Co2Pd3Si10 in Immm, no. 71 by vdW-DF-cx -> calculated energy gap 0.0 eV
CaLa2Mg5 in C2/m, no. 12, Vac_{Mg}^{×} (next to 4 Ca and 8 Mg), 32-atom host supercell, chemical potentials taken from the elemental phases by HSE06 (remark: doubtful: it includes the strain energy of another functional's geometry) -> ΔEf 1.6 eV
HgMg2Te5Zn2 in Imm2, no. 44 by HISS -> me* 0.15 m_e
HfNi5 in F-43m by r2SCAN -> bulk modulus K 205 GPa
C4CrO4V7 in Cm, no. 8 by PBEsol+DMFT -> highest long-lived on-site d-electron moment in the paramagnetic (PM) phase 0.679 μ_B, largest unscreened (instantaneous) d-shell local moment 2.037 μ_B, ratio of the quasiparticle effective mass to the band mass 1.429
CaAl2Si2-type BaMg2As2 in P-3m1 by PET-OMat-S (machine-learned potential) -> average volume per atom 28 Å³/atom
Ag2Sn3Se8 in C2/m, neutral Ag-on-Sn antisite (site 1 of 2), 26-atom cell, from the pure elements by PET-OMat-S (machine-learned potential) -> ΔEf 1.0 eV
Au2PdZn3Zr3(10-10) slab in P-62m, no. 189, t_film = 12.9 Å by PBEsol -> surface energy 2.0 J/m2